First-principles data

r2SCAN+rVV10 gives the etch step CH2F2(g) → CH2F (on 1 N) + F (on 1 Si) (CH2F2 breaking its C-F bond) on bare β-Si3N4(0001) (1.50 nm² cell) (remark: not checked against measurements; the surface is metastable, as it has a lower form) an E_a (from the adsorbed state) of 0.28 eV, a ΔE_TS vs. isolated reactants of -0.86 eV and a ΔE‡_rev of 2.59 eV.
r2SCAN+rVV10 predicts that the etch step (*C)3SiH + HF(g) → (*C)2SiHF + *CH (HF breaking the Si-C back bond) on 4H-SiC(0001), with one H on each top Si atom (0.98 nm² cell) (remark: this method missed its lab check on barriers; on the hexagonally stacked one of this polytype's two terraces) has an E_a (from the adsorbed state) of 2.25 eV, a ΔE_TS vs. isolated reactants of 2.15 eV and a ΔE‡_rev of 1.65 eV.
rev-vdW-DF2//r2SCAN+rVV10 predicts that the reaction O-H* + Mo(C6H6)2 → O-Mo(C6H6)(C6H6·H)* on amorphous Ta2O5 with 4.7 OH per nm² (1.27 nm² cell) (remark: r2SCAN+rVV10 missed its lab check on barriers; a lower path may exist; one patch of a glass that a learned potential made; the slab has a lower form) has an activation barrier relative to the adsorbed state of 1.10 eV.
r2SCAN+rVV10 gives the reaction SiMe3(NMe2) → SiMe3* + NMe2* (SiMe3(NMe2) = (dimethylamino)trimethylsilane) on (0001) face of ruthenium with atomic oxygen adsorbed in one of every four hcp hollows (2×2 periodicity) (1.01 nm² cell) (remark: this method missed its lab check on barriers; a higher saddle may lie on the way) an activation barrier relative to the adsorbed state of 0.59 eV and a saddle-point energy relative to the isolated reactants of -0.62 eV.